DFT results

When indium gallium aluminum phosphide (InGa$_{2}$Al$_{3}$P$_{6}$) (No. 156) is calculated with GFN1-xTB (tight binding), the G$_{VRH}$ is 33.44 GPa, the Young's modulus (Voigt–Reuss–Hill average) is 86.68 GPa, the C11 is 117.2 GPa, the C12 is 52.95 GPa, the C13 is 37.47 GPa and the C33 is 147.6 GPa.

We ran r2SCAN+D3(BJ) on hafnium zirconium sulfide (HfZrS$_{6}$) (No. 6) and found that its heat of formation is -1.51 eV per atom.

When BaCa$_{2}$GaO$_{4}$F (No. 140) ((001) biaxial strain, ε = -3%) is calculated with HSE, the cell length a is 6.458 Å, the c is 11.31 Å, the density ρ is 5.215 g/cm^3, the mean nearest-neighbour (NN) spacing is 2.116 Å, the minimum first-shell coordination distance d$_{min}$ of Ba is 2.781 Å and the longest center-to-vertex distance in the Ba coordination polyhedron is 2.827 Å.

When sodium gold telluride (NaAuTe$_{2}$) (No. 12) is calculated with WC (remark: doubtful: it relaxed to a cell whose proportions differ from the given one's by over 8%), the cell volume per atom is 31.0 Å³/atom.